Simulation summary

[RPBE at r²SCAN's lattice] alpha-quartz silica, Sn–P complex (SnSi–PSi), charge 0, C1 symmetry: average P–O bond length over 4 bonds to the defect P = 1.554 Å
[RPBE at r²SCAN's lattice] zircon (ZrSiO₄), P–Al complex (PSi–AlSi), charge 0, Cs symmetry: average P–O bond length over 4 bonds to the defect P = 1.550 Å